Compound & Space group & Case & Theory & Remark & Result \\
\hline
Ta3NbC2Se4 & Cm & - & LDA & - & density of states N(E) averaged over approximately E$_{F}$ ± 0.4 eV 0.220 states/eV per atom \\
CsBrF6 & R-3m & +2.25% biaxial strain in the (11-20) plane, other dimensions held & r²SCAN & - & strain energy E$_{s}$ 1.532 meV per atom; mean in-plane normal stress in the tension-positive convention 0.538 GPa \\
ordered Sc$_{0.5}$Al$_{0.5}$N & P$\bar{4}$m2 & at 4 GPa & TPSS & - & theoretical band gap 2.1 eV \\
rhombohedral Sb & - & -1% biaxial strain in the (11-20) plane & PBEsol+SOC & - & strain energy E$_{s}$ 1.685 meV per atom; mean in-plane normal stress in the tension-positive convention -0.909 GPa \\
Mo$_{3}$Cu$_{2}$ & I4/mmm & - & HSE06 & - & theoretical band gap 0.0 eV \\
pyrochlore In$_{2}$Ge$_{2}$O$_{7}$ & - & - & MACE-MPA-0 (machine-learned potential) & - & heat of formation -1.8 eV/atom \\
NiPd$_{2}$O$_{4}$ & Cmmm & - & HSE06 & doubtful: it relaxed to a cell whose proportions differ from the given one's by over 8% & heat of formation -0.3 eV/atom \\
NbTi$_{2}$C$_{2}$N & P3m1 & - & r²SCAN & - & density of states N(E) averaged over approximately E$_{F}$ ± 0.2 eV 0.322 states/eV per atom; ħω_p (directional average) 5.140 eV; ħω_p,ab 5.569 eV; Drude ħω_p (c-axis component) 4.149 eV; directionally averaged resistivity–mean free path product 11.41 10⁻¹⁶ Ω m²; resistivity–mean free path product in the basal plane 10.04 10⁻¹⁶ Ω m² \\
TiNb & Cmmm & - & HSE06 & - & density of states N(E) averaged over approximately E$_{F}$ ± 0.2 eV 1.557 states/eV per atom; mean Fermi velocity ⟨v$_{F}$⟩ 4.643 10⁵ m/s \\
Cs$_{3}$TlF$_{4}$ & R3m & +2% biaxial strain in the (0001) plane, other dimensions held & GW (G0W0@r²SCAN) & - & theoretical band gap 6.7 eV \\
Cd6ZnTe7 & R3m & - & r²SCAN & - & electron effective mass 0.10 m_0 \\
LaPdMnGe2 & I-4m2 & -1% biaxial strain in the (110) plane & r²SCAN & - & strain along the (110) plane normal 0.931 % \\